Simulation summary

Ir (space group Fm-3m), free-standing (110) slab, 0.68 nm thick,, 5 atomic layers, with 9.5 N atoms/nm² adsorbed in an ordered layer on the top face, 300 K, current along [001] by RPBE on rescaled r2SCAN geometries (remark: not checked against measurements) → ballistic conductance per width 8.62 G₀/nm, ballistic conductance per cross-sectional area 0.972 ×10¹⁵ S/m², ratio to the bulk's ballistic conductance per area 0.484, ratio to the bulk's conductivity (at the same constant relaxation time) 0.179
molybdenum silicide MoSi2 (space group I4/mmm), free-standing (101) slab, 0.59 nm thick,, 6 atomic layers, both faces Si-terminated and cut 0.99 Å above the next Mo layer, with 7.4 F atoms/nm² adsorbed in an ordered layer on the top face, 300 K, current along [1-1-1] by RPBE on rescaled r2SCAN geometries (remark: not checked against measurements) → ballistic conductance per width 2.75 G₀/nm, ballistic conductance per cross-sectional area 0.356 ×10¹⁵ S/m², ratio to the bulk's ballistic conductance per area 2.45, ratio to the bulk's conductivity (at the same constant relaxation time) 1.41, ratio to the clean film's ballistic conductance (along the same crystal direction) 0.600
Rh (space group Fm-3m), free-standing (111) slab, 0.66 nm thick,, 3 atomic layers, with 8 Cl atoms/nm² adsorbed in an ordered layer on the top face, 300 K, current along [10-1] by RPBE on rescaled r2SCAN geometries (remark: not checked against measurements; the adsorbed atoms are so close that they probably repel and overlap) → ballistic conductance per width (Fermi level shifted by -0.2 eV) 13.7 G₀/nm, ballistic conductance per width (Fermi level shifted by -0.1 eV) 14.0 G₀/nm, ballistic conductance per width (Fermi level shifted by +0.1 eV) 12.8 G₀/nm, ballistic conductance per width (Fermi level shifted by +0.2 eV) 13.1 G₀/nm
cobalt silicide CoSi2 (space group Fm-3m), free-standing (110) slab, 1.13 nm thick,, 6 atomic layers, 300 K, current along [001] by PBEsol on rescaled r2SCAN geometries (remark: not checked against measurements) → ballistic conductance per width 5.57 G₀/nm, ballistic conductance per cross-sectional area 0.383 ×10¹⁵ S/m², ratio to the bulk's ballistic conductance per area 0.475, ratio to the bulk's conductivity (at the same constant relaxation time) 0.215
platinum silicide PtSi (space group Pnma), free-standing (100) slab, 0.56 nm thick,, 8 atomic layers, both faces Si-terminated and cut 0.96 Å above the next Pt layer, 300 K, current along [001] by PBEsol on rescaled r2SCAN geometries (remark: not checked against measurements) → ballistic conductance per width (Fermi level shifted by -0.2 eV) 6.32 G₀/nm, ballistic conductance per width (Fermi level shifted by -0.1 eV) 6.52 G₀/nm, ballistic conductance per width (Fermi level shifted by +0.1 eV) 3.46 G₀/nm, ballistic conductance per width (Fermi level shifted by +0.2 eV) 2.67 G₀/nm
Ru (space group P63/mmc), free-standing 0.27 nm thick (11-20) film, 2 atomic layers, 300 K, current along [1-100] by PBEsol + non-self-consistent spin-orbit coupling on rescaled r2SCAN geometries (remark: not checked against measurements; functionals differ widely on its moments) → ballistic conductance per width 4.71 G₀/nm, ballistic conductance per cross-sectional area 1.35 ×10¹⁵ S/m², ratio to the bulk's ballistic conductance per area 0.961, ratio to the bulk's conductivity (at the same constant relaxation time) 0.326
nickel silicide NiSi2 (space group Fm-3m), free-standing (100) slab, 0.72 nm thick,, 5 atomic layers, both faces Si-terminated, 300 K, current along [011] by PBEsol on rescaled r2SCAN geometries (remark: not checked against measurements) → ballistic conductance per width 9.21 G₀/nm, ballistic conductance per cross-sectional area 0.993 ×10¹⁵ S/m², ratio to the bulk's ballistic conductance per area 1.70, ratio to the bulk's conductivity (at the same constant relaxation time) 2.16
TiSi (space group Pnma), free-standing 0.73 nm thick (010) film, 4 atomic layers, 300 K, current along [100] by RPBE on rescaled r2SCAN geometries (remark: not checked against measurements; very sensitive to the Fermi level) → ballistic conductance per width (Fermi level shifted by -0.2 eV) 3.73 G₀/nm, ballistic conductance per width (Fermi level shifted by -0.1 eV) 3.29 G₀/nm, ballistic conductance per width (Fermi level shifted by +0.1 eV) 2.83 G₀/nm, ballistic conductance per width (Fermi level shifted by +0.2 eV) 3.06 G₀/nm
Ni-Al compound NiAl (space group Pm-3m), free-standing (110) slab, 1.21 nm thick,, 6 atomic layers, with 8.6 O atoms/nm² adsorbed in an ordered layer on the top face, 300 K, current along [001] by PBEsol on rescaled r2SCAN geometries (remark: not checked against measurements) → ballistic conductance per width 11.6 G₀/nm, ballistic conductance per cross-sectional area 0.743 ×10¹⁵ S/m², ratio to the bulk's ballistic conductance per area 0.746, ratio to the bulk's conductivity (at the same constant relaxation time) 0.549, ratio to the clean film's ballistic conductance (along the same crystal direction) 0.742
Al-Sc compound Al3Sc (space group Pm-3m), free-standing (110) slab, 1.3 nm thick,, 9 atomic layers, both faces Al-terminated, 300 K, current along [001] by DFT (r2SCAN) (remark: not checked against measurements) → ballistic conductance per width 10.4 G₀/nm, ballistic conductance per cross-sectional area 0.621 ×10¹⁵ S/m², ratio to the bulk's ballistic conductance per area 1.07, ratio to the bulk's conductivity (at the same constant relaxation time) 0.799
CoAl (space group Pm-3m), free-standing 1.4 nm thick (110) film, 7 atomic layers, 300 K, current along [1-10] by DFT-PBEsol (remark: not checked against measurements) → ballistic conductance per width 7.02 G₀/nm, ballistic conductance per cross-sectional area 0.389 ×10¹⁵ S/m², ratio to the bulk's ballistic conductance per area 0.893, ratio to the bulk's conductivity (at the same constant relaxation time) 0.761
Ru-Al compound RuAl (space group Pm-3m), free-standing (110) slab, 1.05 nm thick,, 5 atomic layers, with 7.9 Cl atoms/nm² adsorbed in an ordered layer on the top face, 300 K, current along [001] by DFT (r2SCAN) (remark: not checked against measurements; magnetic here, unlike the bulk, perhaps spuriously; functionals differ widely on its moments; the adsorbed atoms are so close that they probably repel and overlap) → ballistic conductance per width 15.1 G₀/nm, ballistic conductance per cross-sectional area 1.11 ×10¹⁵ S/m², ratio to the bulk's ballistic conductance per area 0.873, ratio to the bulk's conductivity (at the same constant relaxation time) 0.648, share of the ballistic conductance in the majority spin channel 46 %, ratio to the clean film's ballistic conductance (along the same crystal direction) 0.983
MoP (space group P-6m2), free-standing 1.12 nm thick (10-10) film, 8 atomic layers, unlike faces with the top one P-terminated, 300 K, current along [0001] by PBEsol + non-self-consistent spin-orbit coupling on rescaled r2SCAN geometries (remark: not checked against measurements) → ballistic conductance per width (Fermi level shifted by -0.2 eV) 9.26 G₀/nm, ballistic conductance per width (Fermi level shifted by -0.1 eV) 8.12 G₀/nm, ballistic conductance per width (Fermi level shifted by +0.1 eV) 8.43 G₀/nm, ballistic conductance per width (Fermi level shifted by +0.2 eV) 7.61 G₀/nm
tantalum phosphide TaP (space group I41md), free-standing (112) slab, 0.43 nm thick,, 4 atomic layers, unlike faces with the top one Ta-terminated, 300 K, current along [1-10] by DFT (r2SCAN) (remark: not checked against measurements) → ballistic conductance per width (Fermi level shifted by -0.2 eV) 2.57 G₀/nm, ballistic conductance per width (Fermi level shifted by -0.1 eV) 0.943 G₀/nm, ballistic conductance per width (Fermi level shifted by +0.1 eV) 0.830 G₀/nm, ballistic conductance per width (Fermi level shifted by +0.2 eV) 1.67 G₀/nm
NbAs (space group I41md), free-standing 1.77 nm thick (001) film, 12 atomic layers, unlike faces with the top one Nb-terminated, with 8.3 N atoms/nm² adsorbed in an ordered layer on the top face, 300 K, current along the less conductive in-plane <100> axis by RPBE on rescaled r2SCAN geometries (remark: not checked against measurements) → ballistic conductance per width (Fermi level shifted by -0.2 eV) 8.93 G₀/nm, ballistic conductance per width (Fermi level shifted by -0.1 eV) 8.40 G₀/nm, ballistic conductance per width (Fermi level shifted by +0.1 eV) 4.92 G₀/nm, ballistic conductance per width (Fermi level shifted by +0.2 eV) 3.56 G₀/nm
Ta (space group Im-3m), free-standing 1.4 nm thick (110) film, 6 atomic layers, 300 K, current along [001] by DFT (r2SCAN) (remark: not checked against measurements) → ballistic conductance per width (Fermi level shifted by -0.2 eV) 30.3 G₀/nm, ballistic conductance per width (Fermi level shifted by -0.1 eV) 29.3 G₀/nm, ballistic conductance per width (Fermi level shifted by +0.1 eV) 29.6 G₀/nm, ballistic conductance per width (Fermi level shifted by +0.2 eV) 27.7 G₀/nm
Os (space group P63/mmc), free-standing (0001) slab, 1.73 nm thick,, 8 atomic layers, 300 K, current along [1-100] by RPBE on rescaled r2SCAN geometries (remark: not checked against measurements) → ballistic conductance per width 29.5 G₀/nm, ballistic conductance per cross-sectional area 1.31 ×10¹⁵ S/m², ratio to the bulk's ballistic conductance per area 1.17, ratio to the bulk's conductivity (at the same constant relaxation time) 1.00
Mo (space group Im-3m), free-standing (100) slab, 3 nm thick,, 19 atomic layers, 300 K, current along [001] by RPBE on rescaled r2SCAN geometries (remark: not checked against measurements) → ballistic conductance per width (Fermi level shifted by -0.2 eV) 32.9 G₀/nm, ballistic conductance per width (Fermi level shifted by -0.1 eV) 30.0 G₀/nm, ballistic conductance per width (Fermi level shifted by +0.1 eV) 32.1 G₀/nm, ballistic conductance per width (Fermi level shifted by +0.2 eV) 35.6 G₀/nm
molybdenum silicide Mo3Si (space group Pm-3n), free-standing (110) slab, 0.43 nm thick,, 5 atomic layers, both faces Si-terminated, 300 K, current along [1-10] by PBEsol on rescaled r2SCAN geometries (remark: not checked against measurements) → ballistic conductance per width (Fermi level shifted by -0.2 eV) 5.60 G₀/nm, ballistic conductance per width (Fermi level shifted by -0.1 eV) 4.78 G₀/nm, ballistic conductance per width (Fermi level shifted by +0.1 eV) 3.41 G₀/nm, ballistic conductance per width (Fermi level shifted by +0.2 eV) 3.68 G₀/nm
Ag (space group Fm-3m), free-standing 4.03 nm thick (111) film, 17 atomic layers, 300 K, current along [1-21] by RPBE on rescaled r2SCAN geometries (remark: not checked against measurements) → ballistic conductance per width (Fermi level shifted by -0.2 eV) 42.2 G₀/nm, ballistic conductance per width (Fermi level shifted by -0.1 eV) 42.6 G₀/nm, ballistic conductance per width (Fermi level shifted by +0.1 eV) 43.0 G₀/nm, ballistic conductance per width (Fermi level shifted by +0.2 eV) 43.2 G₀/nm
rhodium silicide RhSi (space group Pnma), free-standing (010) slab, 0.31 nm thick,, 2 atomic layers, 300 K, current along [001] by RPBE on rescaled r2SCAN geometries (remark: not checked against measurements; very sensitive to the Fermi level) → ballistic conductance per width (Fermi level shifted by -0.2 eV) 3.89 G₀/nm, ballistic conductance per width (Fermi level shifted by -0.1 eV) 3.35 G₀/nm, ballistic conductance per width (Fermi level shifted by +0.1 eV) 2.05 G₀/nm, ballistic conductance per width (Fermi level shifted by +0.2 eV) 2.55 G₀/nm
Cu (space group Fm-3m), free-standing (111) slab, 3.1 nm thick,, 15 atomic layers, with 9 F atoms/nm² adsorbed in an ordered layer on the top face, 300 K, current along [1-21] by RPBE on rescaled r2SCAN geometries (remark: not checked against measurements) → ballistic conductance per width (Fermi level shifted by -0.2 eV) 38.3 G₀/nm, ballistic conductance per width (Fermi level shifted by -0.1 eV) 39.0 G₀/nm, ballistic conductance per width (Fermi level shifted by +0.1 eV) 38.0 G₀/nm, ballistic conductance per width (Fermi level shifted by +0.2 eV) 38.7 G₀/nm
NiSi (space group Pnma), free-standing 0.77 nm thick (100) film, 12 atomic layers, both faces Si-terminated and cut 0.87 Å above the next Ni layer, with 5.4 H atoms/nm² adsorbed in an ordered layer on the top face, 300 K, current along [001] by PBEsol on rescaled r2SCAN geometries (remark: not checked against measurements) → ballistic conductance per width (Fermi level shifted by -0.2 eV) 3.59 G₀/nm, ballistic conductance per width (Fermi level shifted by -0.1 eV) 3.75 G₀/nm, ballistic conductance per width (Fermi level shifted by +0.1 eV) 4.21 G₀/nm, ballistic conductance per width (Fermi level shifted by +0.2 eV) 2.93 G₀/nm
Cu-Al compound CuAl2 (space group I4/mcm), free-standing (110) slab, 0.57 nm thick,, 5 atomic layers, both faces Al-terminated and cut 1.35 Å above the next Al layer, with 4.9 H atoms/nm² adsorbed in an ordered layer on the top face, 300 K, current along [1-1-1] by RPBE on rescaled r2SCAN geometries (remark: not checked against measurements) → ballistic conductance per width 6.26 G₀/nm, ballistic conductance per cross-sectional area 0.841 ×10¹⁵ S/m², ratio to the bulk's ballistic conductance per area 0.866, ratio to the bulk's conductivity (at the same constant relaxation time) 0.548, ratio to the clean film's ballistic conductance (along the same crystal direction) 0.803
tungsten silicide WSi2 (space group I4/mmm), free-standing (110) slab, 0.68 nm thick,, 3 atomic layers, with 5.6 H atoms/nm² adsorbed in an ordered layer on the top face, 300 K, current along [1-10] by RPBE on rescaled r2SCAN geometries (remark: not checked against measurements) → ballistic conductance per width (Fermi level shifted by -0.2 eV) 5.75 G₀/nm, ballistic conductance per width (Fermi level shifted by -0.1 eV) 5.23 G₀/nm, ballistic conductance per width (Fermi level shifted by +0.1 eV) 3.47 G₀/nm, ballistic conductance per width (Fermi level shifted by +0.2 eV) 3.69 G₀/nm
Pt (space group Fm-3m), free-standing 0.39 nm thick (100) film, 2 atomic layers, 300 K, current along [001] by PBEsol + non-self-consistent spin-orbit coupling (remark: not checked against measurements) → ballistic conductance per width 6.82 G₀/nm, ballistic conductance per cross-sectional area 1.35 ×10¹⁵ S/m², ratio to the bulk's ballistic conductance per area 0.766, ratio to the bulk's conductivity (at the same constant relaxation time) 0.522
TiN (space group Fm-3m), free-standing 2.96 nm thick (100) film, 14 atomic layers, 300 K, current along [001] by DFT (r2SCAN) (remark: not checked against measurements) → ballistic conductance per width (Fermi level shifted by -0.2 eV) 39.7 G₀/nm, ballistic conductance per width (Fermi level shifted by -0.1 eV) 40.3 G₀/nm, ballistic conductance per width (Fermi level shifted by +0.1 eV) 42.8 G₀/nm, ballistic conductance per width (Fermi level shifted by +0.2 eV) 44.2 G₀/nm
Au (space group Fm-3m), free-standing 2.38 nm thick (111) film, 10 atomic layers, 300 K, current along [10-1] by RPBE on rescaled r2SCAN geometries (remark: not checked against measurements) → ballistic conductance per width (Fermi level shifted by -0.2 eV) 26.4 G₀/nm, ballistic conductance per width (Fermi level shifted by -0.1 eV) 26.7 G₀/nm, ballistic conductance per width (Fermi level shifted by +0.1 eV) 27.6 G₀/nm, ballistic conductance per width (Fermi level shifted by +0.2 eV) 27.9 G₀/nm
tantalum nitride TaN (space group P-6m2), free-standing (0001) slab, 1.01 nm thick,, 7 atomic layers, both faces Ta-terminated, 300 K, current along [11-20] by PBEsol + non-self-consistent spin-orbit coupling on rescaled r2SCAN geometries (remark: not checked against measurements; functionals differ widely on its moments) → ballistic conductance per width 8.26 G₀/nm, ballistic conductance per cross-sectional area 0.637 ×10¹⁵ S/m², ratio to the bulk's ballistic conductance per area 33.5, ratio to the bulk's conductivity (at the same constant relaxation time) 32.5
PtAl (space group P213), free-standing 1.71 nm thick (100) film, 14 atomic layers, both faces Al/Pt-terminated and cut 0.92 Å above the next Al/Pt layer, 300 K, current along the less conductive in-plane <100> axis by PBEsol on rescaled r2SCAN geometries (remark: not checked against measurements) → ballistic conductance per width (Fermi level shifted by -0.2 eV) 4.93 G₀/nm, ballistic conductance per width (Fermi level shifted by -0.1 eV) 4.23 G₀/nm, ballistic conductance per width (Fermi level shifted by +0.1 eV) 5.75 G₀/nm, ballistic conductance per width (Fermi level shifted by +0.2 eV) 6.56 G₀/nm
Co (space group P63/mmc), free-standing (10-10) slab, 1.06 nm thick,, 10 atomic layers, both faces Co-terminated and cut 0.71 Å above the next layer, 300 K, current along [1-210] by DFT-PBEsol (remark: not checked against measurements) → ballistic conductance per width 16.5 G₀/nm, ballistic conductance per cross-sectional area 1.20 ×10¹⁵ S/m², ratio to the bulk's ballistic conductance per area 1.08, ratio to the bulk's conductivity (at the same constant relaxation time) 1.12, share of the ballistic conductance in the majority spin channel 45 %
Mo-Al compound Mo3Al (space group Pm-3n), free-standing (111) slab, 0.46 nm thick,, 7 atomic layers, both faces Al-terminated, 300 K, current along [1-21] by DFT (r2SCAN) (remark: not checked against measurements) → ballistic conductance per width 2.38 G₀/nm, ballistic conductance per cross-sectional area 0.398 ×10¹⁵ S/m², ratio to the bulk's ballistic conductance per area 0.765, ratio to the bulk's conductivity (at the same constant relaxation time) 0.314